* amorphous InGaZnO4 (cooled at 270 K/ps), O atom (bonded to 3 In and 1 Zn; 2.57 Å from the defect) at an O vacancy (charge +2; the missing O was bonded to 1 In, 1 Ga and 2 Zn; nearest metals Zn at 1.6 Å, In at 2.3 Å, Zn at 2.3 Å, Ga at 2.7 Å and In at 3.4 Å): HSE06 on r²SCAN geometries (remark: such values missed their lab check; a learned potential made the glass) ¹⁷O quadrupolar coupling constant C_Q 2.86 MHz